Computed values

At the r2SCAN on HSE06 geometries level, C on the Si site paired with a missing Si atom in 3C-SiC (3C polytype, charge -1, spin 3/2, about Cs symmetry, nucleus: C with 4 C at 1.57 to 1.67 Å, part of the defect, 1.57 Å from the atom with the most spin) shows a ∫(ρ↑ − ρ↓) dV over the atom's Voronoi cell of -0.013 electrons.
According to r2SCAN on HSE06 geometries, a Rh interstitial defect in monoclinic HfO2 (charge 0, spin 1/2, about C1 symmetry, nucleus: Rh with 5 O at 2.11 to 2.44 Å and 2 Hf at 2.46 to 2.52 Å, part of the defect and with the most spin) (remark: this charge is never the stable one) has a ∫(ρ↑ − ρ↓) dV over the atom's Voronoi cell of 0.769 electrons.